Computed values

We ran r2SCAN+rVV10 on a surface O atom (bonded to H and Si, and to Fe of the adsorbate; level with the adsorbate-free surface's top heavy atom) beside the adsorbed product of the step O-Fe(C5H5)* + HCOOH → O-Fe(O2CH)* + CpH (earlier: FeCp2 binds at O-H and loses Cp as CpH) on α-cristobalite SiO2(101) with 4.9 single silanols per nm² (coverage 0.61 per nm²) (remark: the product may have lower forms) and found that its bond length O-H is 0.97 Å, its bond length O-Si is 1.67 Å and its bond length O-Fe (to the adsorbate) is 2.13 Å.
We ran r2SCAN+rVV10 on an O atom (bonded to H and O, and to Hf of the surface; donating an H bond to F) of intact adsorbed H2O2 on fluorinated m-HfO2(-111) at a coverage of 18.3 F atoms nm⁻² (surface coverage 0.76 nm⁻²) (remark: the surface is metastable, as it has a lower form; a bond of the surface opens) and found that its bond length O-H is 0.99 Å, its bond length O-O is 1.45 Å, its bond length O-Hf (to the surface) is 2.33 Å, its hydrogen-bond length from H to its acceptor (donated to F) is 1.59 Å and its height above the adsorbate-free surface's top heavy atom is 0.1 Å.
When a surface O atom (bonded to H and Zn, and to In of the adsorbate; donating an H bond to O; 0.6 Å above the adsorbate-free surface's top heavy atom) beside the adsorbed product of the step O-H* + In(NMe2)3 → O-In(NMe2)2* + HNMe2 on hydroxylated wurtzite ZnO(0001), with 5.6 bridging OH per nm² (coverage 0.92 per nm²) is calculated with r2SCAN+rVV10 (remark: the slab has an unscreened polarization field; the product may have lower forms), the bond length O-H is 0.97 Å, the bond length O-Zn is 1.96 Å, the bond length O-In (to the adsorbate) is 2.13 Å and the hydrogen-bond length from H to its acceptor (donated to O) is 1.95 Å.
When an O atom (bonded to H and S) of intact adsorbed MeSO3H on bare W(110) (coverage 0.88 per nm²) is calculated with r2SCAN+rVV10 (remark: at best metastable, as a reacted form is lower), the bond length O-H is 1.03 Å, the bond length O-S is 1.55 Å and the height above the adsorbate-free surface's top heavy atom is 3.2 Å.
We ran r2SCAN+rVV10 on a surface O atom (bonded to H and 2 Ti; 1.1 Å below the adsorbate-free surface's top heavy atom) beside the adsorbed product of the step O-TiCl3* + H2O → O-TiCl2(OH)* + HCl (earlier: TiCl4 binds at O-H and loses Cl as HCl) on OH-terminated anatase TiO2(001) (4.7 terminal OH nm⁻²) (surface coverage 0.78 nm⁻²) (remark: the real surface's full reconstruction is left out; the product may have lower forms) and found that its bond length O-H is 0.97 Å, its shortest bond length O-Ti is 1.93 Å and its longest bond length O-Ti is 2.19 Å.
When an O atom (bonded to H and C, and to In of the surface; donating an H bond to O) of intact adsorbed acetylacetone (enol) on bare (111) slab of bixbyite-phase In2O3 (surface coverage 0.56 nm⁻²) is calculated with r2SCAN+rVV10 (remark: at best metastable, as a reacted form is lower), the bond length O-H is 1.03 Å, the bond length O-C is 1.46 Å, the bond length O-In (to the surface) is 2.18 Å, the hydrogen-bond length from H to its acceptor (donated to O) is 1.48 Å and the height above the adsorbate-free surface's top heavy atom is 1.0 Å.
When a surface O atom (bonded to H and 3 Al; donating an H bond to F; 0.2 Å above the adsorbate-free surface's top heavy atom) beside reacted HF (split into F (on Al) and H (on O)) on clean (1-102)-oriented α-Al2O3 surface (surface coverage 0.82 nm⁻²) is calculated with r2SCAN+rVV10 (remark: other products may be lower), the bond length O-H is 0.99 Å, the shortest bond length O-Al is 1.87 Å, the longest bond length O-Al is 2.20 Å and the hydrogen-bond length from H to its acceptor (donated to F) is 1.75 Å.
When an O atom (in C2H7OSn; bonded to H and Sn; accepting an H bond from O, donating an H bond to O) of the adsorbed product of the step O-SnMe3* + H2O → O-SnMe2(OH)* + CH4 (earlier: SnMe4 binds at O-H and loses Me as CH4) on amorphous InGaZnO4 bearing 6.9 OH groups per square nanometer (surface coverage 0.86 nm⁻²) is calculated with r2SCAN+rVV10 (remark: one small patch, and a learned potential made the glass; the surface is metastable, as it has a lower form; the product may have lower forms), the bond length O-H is 0.98 Å, the bond length O-Sn is 1.98 Å, the hydrogen-bond length from H to its acceptor (accepted from O) is 1.84 Å, the hydrogen-bond length from H to its acceptor (donated to O) is 1.84 Å and the height above the adsorbate-free surface's top heavy atom is 0.2 Å.
When an O atom (bonded to H, and to 3 Co of the surface) of intact adsorbed OH on bare Co(0001) surface (surface coverage 1.19 nm⁻²) is calculated with r2SCAN+rVV10, the bond length O-H is 0.96 Å, the bond length O-Co (to the surface) is 1.98 Å and the height above the adsorbate-free surface's top heavy atom is 1.4 Å.
When a surface O atom (bonded to H and Zr, and to Ta of the adsorbate; donating an H bond to O; 0.9 Å above the adsorbate-free surface's top heavy atom) beside reacted Ta(NMe2)5 (turned into C10H31N5Ta (with H from the slab, on O)) on hydroxylated m-ZrO2(-111) slab with 4.5 bridge-bonded OH per nm² of surface (surface coverage 0.75 nm⁻²) is calculated with r2SCAN+rVV10 (remark: other products may be lower), the bond length O-H is 0.97 Å, the bond length O-Zr is 2.20 Å, the bond length O-Ta (to the adsorbate) is 2.13 Å and the hydrogen-bond length from H to its acceptor (donated to O) is 1.95 Å.